Compound & Symmetry & Case & expt. & Functional & Remark & Result \\
\hline
K₂BiRuO₆ & Fm3̄m & - & - & DFT (r2SCAN) & - & enthalpy of formation -1.27 eV/atom \\
TaTi₂MoCo₂ & Fmm2 & - & - & SevenNet-l3i5 (machine-learned potential) & - & enthalpy of formation -0.33 eV/atom \\
MgCu₂SiSeTe₃ & Cm & ε_biax = +2.25% in the (001) plane & - & BLYP & - & E(ε) − E(0) 4.987 meV/atom; average in-plane stress (tensile positive) 1.234 GPa \\
Sc₂N & I4₁/amd & - & - & DFT (r2SCAN) & - & D_calc 3.602 g/cm^3; nearest-neighbor distance averaged over all atoms 2.234 Å; lattice constant a 4.455 Å; unit cell dimension c 9.656 Å; minimum pair distance r_min around Sc sites 2.234 Å \\
zinc-blende InN & - & 7.5 GPa & InN (zincblende, F-43m) at ambient pressure: band gap 0.61 eV (direct) & hybrid DFT (HSE06) & - & calculated direct gap E_g,dir 0.711 eV \\
Pb₃HgS₂Se₂ & R3m & - & - & DFT-PBEsol & doubtful & electron effective mass m* 0.21 m_e \\
Ca₂IrB & R3m & - & - & HISS+SOC & doubtful & average Fermi velocity 4.805 10⁵ m/s \\
CsAgZnSe₂ & I4̄m2 & - & - & AM05 & - & highest Γ-point phonon frequency of the simulation cell 193.3 1/cm \\
MgPd₅Se & P4/mmm & - & - & M06-SX & - & calculated VBM–CBM gap 0.00 eV \\
InAl2AsSb2 & P3m1 & on the lattice of InGa2AsSb2 & - & GW (G₀W₀@r2SCAN) & - & calculated direct gap E_g,dir 0.646 eV \\
GeSeSO₈ & Cm & - & - & MGGAC & - & electron effective mass m* 0.71 m_e \\
GeSb₄Se₇ & P3̄m1 & +4.5% [11̄00]/[0001] shear strain & - & optPBE-vdW & - & E(ε) − E(0) 3.529 meV/atom; tangential stress 0.935 GPa \\